Simulation summary

Within HSE06 ΔSCF on r²SCAN+rVV10 geometries, a C atom (bonded to 3 F and C; one of 2 alike) of intact adsorbed hexafluoroacetylacetone (enol) on amorphous InGaZnO4 bearing 6.9 OH groups per square nanometer (surface coverage 0.86 nm⁻²) (remark: not checked against measurements; one small patch, and a learned potential made the glass; the surface is metastable, as it has a lower form; at best metastable, as a reacted form is lower; a bond of the surface opens) is found to have a carbon 1s core-level shift relative to C bonded to 3 F and C in hexafluoroacetylacetone vapour, averaged over 2 such atoms of -1.66 eV.

Within r²SCAN ΔSCF on r²SCAN+rVV10 geometries, a C atom (bonded to O and Co, and to 3 Ru of the surface; one of 3 alike) of intact adsorbed Co(CO)3(NO) on (2×2)-O_hcp/Ru(0001) at θ_O = 0.25 (surface coverage 0.99 nm⁻²) (remark: not checked against measurements) is found to have a C 1s BE shift (adsorbate-free surface WF added, ref. C bound to O and Co in Co(CO)3(NO) gas) of -3.25 eV, an initial-state part of the C 1s shift (relative to C bonded to O and Co in gaseous Co(CO)3(NO), after adding the adsorbate-free surface's work function) of 0.26 eV and a final-state (screening) part of the C 1s shift (relative to C bonded to O and Co in gaseous Co(CO)3(NO), after adding the adsorbate-free surface's work function) of -3.51 eV.

Within HSE06 ΔSCF on r²SCAN+rVV10 geometries, a C atom (bonded to 2 H and 2 C; one of 2 alike) of intact adsorbed Ru(EtCp)2 on pristine AlN (10-10) facet (surface coverage 0.59 nm⁻²) (remark: not checked against measurements; partly dissociated, with a bond stretched by over 18%) is found to have a core-level C 1s binding-energy shift (relative to C bonded to 2 H and 2 C in gaseous Ru(EtCp)2) of -0.19 eV.

Within PBEsol ΔSCF on r²SCAN+rVV10 geometries, a C atom (bonded to H, 2 C and Mg; C-C 1.42 Å, C-Mg 2.36 Å; one of 5 alike) of intact adsorbed MgCp2 on F-terminated amorphous Al2O3 (7.2 F nm⁻²) (surface coverage 0.90 nm⁻²) (remark: not checked against measurements; one small patch, and a learned potential made the glass; the surface is metastable, as it has a lower form; partly dissociated, with a bond stretched by over 18%; a bond of the surface opens) is found to have a ΔEB(C 1s) relative to C bound to H, 2 C and Mg in the free Mg(C5H5)2 molecule of 0.16 eV.

Within r²SCAN ΔSCF on r²SCAN+rVV10 geometries, a C atom (in C12H9Co2O6; bonded to 3 H and C; one of 3 alike) of reacted dicobalt hexacarbonyl tert-butylacetylene (split into C12H9Co2O6 (on Pt) and H (on Pt)) on bare Pt(111) surface (surface coverage 0.94 nm⁻²) (remark: not checked against measurements; other products may be lower; a charge-transfer final state, so the main line may lie higher) is found to have a core-level C 1s binding-energy shift (relative to C bonded to 3 H and C in gaseous CCTBA, after adding the adsorbate-free surface's work function) of -1.02 eV and a final-state (screening) part of the C 1s shift (relative to C bonded to 3 H and C in gaseous CCTBA, after adding the adsorbate-free surface's work function) of -1.55 eV.

A C atom (in C11H18OTi; bonded to 3 C and Ti; one of 5 alike) of the adsorbed product of the step O-H* + O-Ti(C5Me5)(OMe)2* → (O)2Ti(C5Me5)(OMe)* + MeOH (earlier: Ti(C5Me5)(OMe)3 binds at O-H and loses OMe as MeOH) on TiO2(001) (anatase, hydroxylated, terminal OH at 4.7 nm⁻²) (surface coverage 0.78 nm⁻²) was studied in HSE06 ΔSCF on r²SCAN+rVV10 geometries (remark: not checked against measurements; the real surface's full reconstruction is left out; the product may have lower forms), where its core-level C 1s binding-energy shift (relative to C bonded to 3 C and Ti in gaseous Ti(C5Me5)(OMe)3) equals 0.33 eV.

Within PBEsol ΔSCF on r²SCAN+rVV10 geometries, a C atom (in C2H6Al; bonded to 3 H and Al; one of 2 alike) of the adsorbed product of the step AlMe3 → AlMe2* + Me* on bare Cu(111) (coverage 1.14 per nm²) (remark: not checked against measurements; the product may have lower forms) is found to have a ΔBE(C 1s) vs. C bonded to 3 H and Al in AlMe3(g) (adsorbate-free surface work function added) of -1.50 eV.

Within r²SCAN ΔSCF on r²SCAN+rVV10 geometries, a C atom (bonded to H and 2 C; one of 2 alike) of intact adsorbed pyridine on adsorbate-free 4H-SiC(11-20) surface (surface coverage 0.93 nm⁻²) (remark: not checked against measurements) is found to have a C 1s core-level shift relative to C bonded to H and 2 C in gas-phase pyridine, averaged over 2 such atoms of -1.68 eV, an initial-state part of the C 1s shift (relative to C bonded to H and 2 C in gaseous pyridine, a mean over 2 such atoms) of 0.11 eV and a final-state (screening) part of the C 1s shift (relative to C bonded to H and 2 C in gaseous pyridine, a mean over 2 such atoms) of -1.79 eV.

Within HSE06 ΔSCF on r²SCAN+rVV10 geometries, a C atom (in C2H6Al; bonded to 3 H and Al; C-Al 1.95 Å) of the adsorbed product of the step AlMe3 → AlMe2* + Me* on pristine InAs (110) facet (surface coverage 0.64 nm⁻²) (remark: not checked against measurements; the product may have lower forms) is found to have a chemical shift of the carbon 1s binding energy relative to carbon bound to 3 H and Al in vapour-phase trimethylaluminium of -1.32 eV.

Within HSE06 ΔSCF on r²SCAN+rVV10 geometries, a C atom (in C9H24N3Zr; bonded to 3 H and N; one of 3 alike) of the adsorbed product of the step O-H* + Zr(NEtMe)4 → O-Zr(NEtMe)3* + HNEtMe on hydroxylated hexagonal La2O3(0001) surface at a coverage of 10.0 OH nm⁻² (surface coverage 0.83 nm⁻²) (remark: not checked against measurements; one of several forms of this termination; the surface is metastable, as it has a lower form; the product may have lower forms; a little less sure, as it converged slowly) is found to have a C 1s chemical shift relative to C bonded to 3 H and N in gaseous tetrakis(ethylmethylamido)zirconium, averaged over 4 such atoms of -1.45 eV.

Within r²SCAN ΔSCF on r²SCAN+rVV10 geometries, a C atom (bonded to H and 2 O) of intact adsorbed HCOOH on fluorinated wurtzite ZnO(10-10), with 11.9 F per nm² (coverage 0.75 per nm²) (remark: not checked against measurements; the surface is metastable, as it has a lower form; at best metastable, as a reacted form is lower; less sure, as electrons probably drifted into a level that the hole pulls down) is found to have a C 1s CLS (ref. C bonded to H and 2 O in HCOOH gas) of -0.14 eV and a final-state (screening) contribution to the C 1s binding-energy shift relative to C bonded to H and 2 O in gaseous HCOOH of -1.95 eV.

A C atom (bonded to F and 2 C; one of 2 alike) of intact adsorbed hexafluorobutadiene on bare Al(111) surface (surface coverage 0.91 nm⁻²) was studied in RPBE ΔSCF on r²SCAN+rVV10 geometries (remark: not checked against measurements; at best metastable, as a reacted form is lower), where its core-level C 1s binding-energy shift (relative to C bonded to 2 C and F in gaseous C4F6, after adding the adsorbate-free surface's work function) equals -3.72 eV.